We ran r2SCAN shifted to the HSE06 gap on PbBeGeO4 (space group Cm) and found that its refractive index for 589 nm light polarised at an angle of 5° to the a-axis is 1.94, its refractive index at 589 nm nearly normal to the ab plane is 1.96 and its refractive index n_b at 589 nm is 1.97. When KCu2IBrCl (space group P2_1/m) is calculated with r2SCAN+rVV10 shifted to the HSE06 gap, the refractive index n_b at 589 nm is 2.02, the refractive index at 589 nm at 45° to the c axis is 2.02 and the refractive index for 589 nm light polarised at an angle of 24° to the a-axis is 2.10. When K4Tm3ScSe8 (space group R-3m) is calculated with r2SCAN+rVV10 shifted to the HSE06 gap, the ordinary-ray index of refraction at a wavelength of 589 nm is 2.52 and the refractive index along the c axis at 589 nm is 2.33. We ran r2SCAN shifted to the HSE06 gap on Ba2B6O9(OH)4 (space group P21) and found that its refractive index at 589 nm at 14° to the c axis is 1.63, its refractive index for 589 nm light polarised at an angle of 24° to the a-axis is 1.65 and its refractive index n_b at 589 nm is 1.66. We ran r2SCAN+rVV10 shifted to the HSE06 gap on Mg3Sb2 (space group Fdd2) and found that its index of refraction along a at a wavelength of 589 nm is 4.48, its refractive index n_b at 589 nm is 4.18 and its refractive index along the c axis at 589 nm is 3.81. We ran r2SCAN shifted to the HSE06 gap on SrAlH5 (space group Pbcm) and found that its index of refraction along a at a wavelength of 589 nm is 2.04, its refractive index n_b at 589 nm is 2.07 and its refractive index along the c axis at 589 nm is 2.09. We ran r2SCAN+rVV10 shifted to the HSE06 gap on C24H12B2N4S4 (space group P-1) and found that its index of refraction at 26° to the b-axis for a wavelength of 589 nm is 3.87, its refractive index at 589 nm nearly normal to the ab plane is 1.59 and its refractive index for 589 nm light polarised at an angle of 20° to the a-axis is 2.23. When Li3Ni2OsO6 (space group C2/m) is calculated with r2SCAN+U shifted to the HSE06 gap, the n(589 nm, E ⊥ ab) is 2.14, the refractive index n_b at 589 nm is 2.31 and the index of refraction along a at a wavelength of 589 nm is 2.34.